DFT results

According to r²SCAN+rVV10, GaCl3 adsorbed on bare C54-TiSi2(001) (coverage 0.64 per nm², intact) (remark: the thin slab distorts; the surface is metastable, as it has a lower form; at best metastable, as a reacted form is lower in r2SCAN+rVV10) has a deformation energy of the surface of 0.29 eV, a deformation energy of the adsorbate of 1.93 eV, an adsorbate-surface interaction energy E$_{int}$ at the adsorbed geometry of -5.53 eV, a nonlocal dispersion component of E$_{ads}$ of -0.39 eV, a change in zero-point energy upon adsorption of 0.01 eV and a highest-frequency harmonic mode of the adsorbate of 424 1/cm.
According to PBEsol on rescaled r²SCAN geometries, a free-standing 2.96 nm thick (110) film of cubic Al [Fm-3m] (thickness 21 ML, temperature 300 K, current direction [1-10]) (remark: not checked against measurements) has a ballistic electrical conductance per unit transverse length of 49.2 G₀/nm, a conductance per unit cross-section in the ballistic limit of 1.28 ×10¹⁵ S/m², a ballistic G/A as a fraction of the bulk value of 0.879 and a conductivity normalised by its bulk value at the same constant τ of 0.764.